Computed values

According to LDA, Ti₆CN₅ (P2/m, #10) (remark: doubtful: it includes the strain energy of another functional's geometry) has a formation energy of -1.97 eV/atom.
At the r²SCAN level, the neutral v_C defect in TiMoC₂ (R3̄m, #166) (28 atoms per supercell, pure elements as reference) shows a formation energy of -0.11 eV.
At the PET-OMat-S+D3(BJ) (machine-learned potential) level, arsenous iodide (R3̄, #148) shows a formation energy of -0.53 eV/atom. Experiment gives it a formation enthalpy of -58.2 kJ/mol (D0_5, trigonal, 298 K).
According to AM05, the neutral v_In defect in ScInO₃ (R3̄, #148) (40-atom simulation cell) has a net spin moment of the cell of 2.998 μB and a largest spin moment on one atom of 0.486 μB.
At the LDA level, a neutral Na vacancy (6-fold site) in Na3AlGeSe (Cc) (24-atom cell) shows a calculated widest gap near the Fermi level of 0.382 eV and a calculated gap between filled and empty levels of 0.000 eV.
According to r²SCAN+rVV10, HfZr₂S₆ (C2/m, #12) (remark: doubtful: it includes the strain energy of another functional's geometry) has a formation energy of -1.87 eV/atom.
According to HSE06, a (112̄0) slab of In₃As₂Sb (P3m1, #156) (film thickness 8.8 Å) has an ionization potential of 5.17 eV.
According to r²SCAN, niobia (Pmmn, #59) has a calculated widest gap near the Fermi level of 2.627 eV and a calculated gap between filled and empty levels of 2.627 eV. Experiment gives Nb2O5 (amorphous) a band gap of 3.4 eV.